{"compound": "monoclinic HfO2", "space_group": "P21/c", "system": "C on O's site next to interstitial Li", "method": "HSE06 hybrid DFT", "remark": "C_O–Li_i(+5) may not be converged", "net magnetic moment of the defect with charge +5 [μB]": 0}
{"compound": "Bi3S4", "space_group": "C2/m", "system": "(001) surface, ending in Bi over S and, on the other side, ending in S over Bi", "method": "r2SCAN+rVV10", "surface energy γ̄ (mean of top and bottom surfaces) [J m⁻²]": 0.32, "half the trace of the mean surface stress tensor (tensile positive) [N/m]": 0.1}
{"compound": "Gd₃ONSe₂", "space_group": "#12", "system": "(100) surface plane, Se termination above Gd", "method": "r2SCAN meta-GGA", "Gd magnetic moment (topmost sites, within atomic spheres) [μB]": 6.83}
{"compound": "Zr₂Ga₃", "space_group": "#43", "system": "dilute limit of Mn doping", "method": "r2SCAN meta-GGA", "remark": "it replaces Ga; with a chemical potential of -0.53 eV for the replaced atom", "solution energy E_sol (elemental solute reference) [eV]": 0.25}
{"compound": "Ca2V2O7", "space_group": "C2/m", "system": "V on Ca's site, in the growth that favours it most", "method": "r2SCAN with HSE06 band edges", "formation energy at the VBM for charge state +2 [eV]": -4.69, "formation energy at the VBM for charge state +1 [eV]": -2.38, "formation energy at the VBM for charge state 0 [eV]": 1.03, "formation energy at the VBM for charge state -3 [eV]": 15.74}
{"compound": "SbAsTeSe₂", "space_group": "#160", "system": "Sb-on-As antisite defect (Sb_As), at the chemical potential limit most favorable to the defect", "method": "r2SCAN+rVV10 with HSE06 band edges", "formation energy at the VBM for charge state 0 [eV]": 0.10}
{"compound": "NiTi₂S₄", "space_group": "#12", "system": "(20-1) surface plane, S termination above Ti", "method": "r2SCAN meta-GGA", "surface energy σ [J m⁻²]": 0.51}
{"compound": "ordered NiGe₀.₂₅Si₀.₇₅", "space_group": "#6", "system": "(10-1) surface plane, a half layer of Si termination above Ge", "method": "r2SCAN meta-GGA", "WF [eV]": 4.81}
{"compound": "Sr₂Ca₂As₂O", "space_group": "#139", "system": "(116) surface plane, a half layer of Sr₂O termination above As, from the bulk band edges", "method": "HSE06 hybrid DFT", "ionization potential [eV]": 3.82}
{"compound": "h-BN", "space_group": "P63/mmc", "system": "Mg on B's site next to Mg on B's site", "method": "PBE0", "remark": "Mg_B–Mg_B(+2) can rearrange into a lower defect; the host may rearrange around Mg_B–Mg_B(+2); Mg_B–Mg_B can rearrange into a lower defect", "binding energy (> 0 is attractive) for Mg_B⁺ + Mg_B⁺ -> (Mg_B–Mg_B)²⁺ [eV]": 1.98}
{"compound": "Na₃NdSc₂Te₆", "space_group": "#12", "system": "Na vacancy (V_Na), at (0, 0, 0), Wyckoff 2a", "method": "r2SCAN+rVV10 with HSE06 band edges", "remark": "4f levels left out", "(0/-) defect level above the top of the valence band [eV]": 0.02, "(0/-) defect level below the bottom of the conduction band [eV]": 1.49}
{"compound": "orthorhombic silicon diarsenide", "system": "C substitutional on As (C_As), 4h position, fractional coordinates 0.05, 0.89, 0.5", "method": "r2SCAN+rVV10 with HSE06 band edges", "ZPL position for electron capture by a center of charge 0 [eV]": 1.19, "E_rel (e⁻ capture at q = 0) [eV]": 0.20, "average phonon energy ⟨ħω⟩ for electron trapping at a defect of charge 0 [meV]": 46, "Huang–Rhys factor (lower bound) for electron capture in the 0 charge state": 4.3, "classical CC-diagram barrier to nonradiative electron trapping by a defect of charge 0 [eV]": 1.23, "emission maximum assuming radiative electron capture by a center of charge 0 [eV]": 0.99}
{"compound": "stannite CZGeSe", "space_group": "#121", "system": "neutral Zn vacancy (V_Zn), μ_Zn at the Zn-rich limit", "method": "r2SCAN meta-GGA", "energy of formation [eV]": 1.28}
{"compound": "Ta₄N₅", "space_group": "#87", "system": "dilute O substitutional on N (O_N)", "method": "r2SCAN meta-GGA", "solution energy referenced to the solute chemical potential at saturation [eV]": 1.31, "solute-induced volume change [Å³ per solute atom]": 1.1}
{"compound": "PtSnTe", "space_group": "#198", "system": "(110) surface plane, a half layer of Sn termination above Pt₂SnTe", "method": "r2SCAN meta-GGA", "perpendicular relaxation of the outermost tin atoms away from the slab's central plane [Å]": -0.12}
{"compound": "Sr₃B₂S₆", "space_group": "#15", "system": "S-on-B antisite defect (S_B)", "method": "HSE06 hybrid DFT", "(+/-) defect level above the top of the valence band [eV]": 1.27, "(+/-) defect level below the bottom of the conduction band [eV]": 2.03, "(-/3-) defect level above the top of the valence band [eV]": 2.71, "(-/3-) defect level below the bottom of the conduction band [eV]": 0.59}
{"compound": "RuSbAs", "space_group": "#31", "system": "(010) surface plane, Sb termination above Ru", "method": "r2SCAN meta-GGA", "WF [eV]": 4.79}
{"compound": "wadeite (K₂ZrSi₃O₉)", "system": "F substitutional on O (F_O), site multiplicity 12, Wyckoff letter i, coordinates 0.02, 0.76, 0.62", "method": "r2SCAN with HSE06 band edges", "(+/-) defect level above the top of the valence band [eV]": 5.13, "(+/-) defect level below the bottom of the conduction band [eV]": 1.55}
{"compound": "chalcopyrite lithium aluminum ditelluride", "system": "Te-on-Al antisite defect (Te_Al)", "method": "HSE06 hybrid DFT", "(3+/+) defect level above the top of the valence band [eV]": 0.10, "(3+/+) defect level below the bottom of the conduction band [eV]": 2.98, "(+/0) defect level above the top of the valence band [eV]": 1.05, "(+/0) defect level below the bottom of the conduction band [eV]": 2.03, "(0/-) defect level above the top of the valence band [eV]": 1.44, "(0/-) defect level below the bottom of the conduction band [eV]": 1.64}
{"compound": "BaMg2Sb2", "space_group": "I4/mmm", "system": "(001) surface, ending in half a plane of Ba over Sb, from the bulk band edges", "method": "r2SCAN+rVV10", "conduction band minimum below the vacuum level [eV]": 1.46}
{"compound": "Li₂PdO₂", "space_group": "#71", "system": "Li-on-Pd antisite defect (Li_Pd), at the chemical potential limit most favorable to the defect", "method": "r2SCAN with HSE06 band edges", "remark": "further charges may be stable", "formation energy (E_F = E_g/2) [eV]": -0.11}
{"compound": "FeVTe₂", "space_group": "#53", "method": "r2SCAN+rVV10", "bulk layer spacing d [Å]": 7.27, "min. interlayer contact length [Å]": 4.01}
{"compound": "Ba₂NiSi₃", "space_group": "#189", "system": "neutral Ni vacancy (V_Ni), Wyckoff 1a, (x, y, z) = (0, 0, 0), Ni-rich chemical potentials", "method": "r2SCAN meta-GGA", "unrelaxed E_form [eV]": 1.80, "variation of the total magnetic moment [μB]": 0.0}
{"compound": "La₃CuSiS₇", "space_group": "#173", "system": "Cu vacancy (V_Cu)", "method": "r2SCAN with HSE06 band edges", "remark": "further charges may be stable", "(0/-) defect level above the top of the valence band [eV]": 0.42, "(0/-) defect level below the bottom of the conduction band [eV]": 2.25}
{"compound": "Rb₂CuTaSe₄", "space_group": "#70", "system": "Se vacancy (V_Se)", "method": "r2SCAN+rVV10 with HSE06 band edges", "remark": "further charges may be stable", "(+/0) defect level above the top of the valence band [eV]": 0.97, "(+/0) defect level below the bottom of the conduction band [eV]": 1.94}
{"compound": "Cu2InAlS4", "space_group": "I-4", "system": "(110) surface, ending in CuInS2 over S, from the bulk band edges", "method": "r2SCAN meta-GGA", "ionization potential [eV]": 5.35}
{"compound": "Ca₃Ga₂N₄", "space_group": "#15", "system": "(100) surface plane, a half layer of Ca termination above CaN, from the bulk band edges", "method": "r2SCAN meta-GGA", "conduction band minimum below the vacuum level [eV]": -0.44}
{"compound": "SrZn2(AsO4)2", "space_group": "P21/c", "system": "F on O's site, site 4e at 0.42 0.21 0.57", "method": "r2SCAN with HSE06 band edges", "(+/-) defect level above the top of the valence band [eV]": 3.26, "(+/-) defect level below the bottom of the conduction band [eV]": 1.81}
{"compound": "Ba4PN", "space_group": "P2/m", "method": "r2SCAN+rVV10", "formation energy from the elements [eV/atom]": -0.77}
{"compound": "Ca₆MgAl", "space_group": "#139", "system": "(101) surface plane, Ca termination above Mg", "method": "r2SCAN meta-GGA", "WF [eV]": 2.98}
{"compound": "InGaZnO₄ (indium gallium zinc oxide)", "space_group": "#10", "system": "Sn-Hf pair (Sn_In–Hf_In), compositionally ordered alloy", "method": "PBE0", "binding energy (> 0 is attractive) for Hf_In⁺ + Sn_In⁺ -> (Hf_In–Sn_In)²⁺ [eV]": -0.27}
{"compound": "BaSi₂P₂", "space_group": "#105", "system": "Ge substitutional on P (Ge_P)", "method": "r2SCAN with HSE06 band edges", "(0/-) defect level above the top of the valence band [eV]": 0.61, "(0/-) defect level below the bottom of the conduction band [eV]": 0.73}